Simulation summary

r2SCAN+rVV10 gives the (111) surface plane of YTe$_{2}$ (P4/nmm) a work function Φ of 4.5 eV.
time-dependent r2SCAN predicts that Na$_{3}$RuH$_{7}$ (P4$_{2}$/mnm) has an energy loss at the strongest EEL peak by time-dependent density functional theory of 15.4 eV.
r²SCAN gives Ba2CaUO6 (P21/c) a compression modulus of 104 GPa.
r2SCAN with independent particles and HSE06's gap, where absorption reaches 1 per μm predicts that CaO$_{3}$ (Aea2) (remark: 0.46 eV above the gap) has a photon energy at α = 1 × 10⁴ cm⁻¹ of 5.25 eV.
r2SCAN+rVV10 predicts that Al$_{2}$BiP (I$\bar{4}$2d) has a phononic thermal conductivity κ$_{ph}$ parallel to the crystallographic a axis at room temperature from the BTE at the r2SCAN level of 24.11 W/m·K, a κ$_{lat}$,b (300 K, BTE, r2SCAN) of 24.11 W/m·K, a lattice thermal conductivity along the c axis at room temperature (BTE, r2SCAN) of 20.39 W/m·K, a r2SCAN BTE mean free path Λ$_{50}$ at 50% thermal conductivity accumulation at room temperature of 754.1 nm, an isotope-pure κ$_{ph}$ at room temperature, averaged over directions (BTE, r2SCAN) of 22.87 W/m·K and a proportion of heat-carrying phonon scattering due to four-phonon interactions in an r2SCAN BTE calculation at room temperature of 9.5 %.
r²SCAN predicts that CoBe$_{3}$ (I4/mmm) has a modulus of rigidity of 108 GPa and an E of 266 GPa.
r²SCAN predicts that Mo5SiB2 (I4/mcm) has a net spin moment of 0.0 Bohr magnetons per atom.
HSE gives ilmenite-type MgGeO$_{3}$ an a-axis lattice thermal conductivity at room temperature (BTE, HSE06) of 17.57 W/m·K, a BTE-calculated LTC along the b axis at room temperature using HSE06 of 17.57 W/m·K, a component of the lattice thermal conductivity tensor along c at room temperature (DFT-HSE06, BTE) of 13.64 W/m·K, a cutoff MFP giving half of the total lattice thermal conductivity at room temperature by the BTE with the HSE06 hybrid functional of 61.9 nm, an average isotopically pure lattice thermal conductivity at room temperature (BTE, HSE06) of 16.69 W/m·K and a fraction of the scattering of heat-carrying phonons arising from four-phonon (4ph) processes in an HSE06 Boltzmann transport calculation at room temperature of 3.1 %.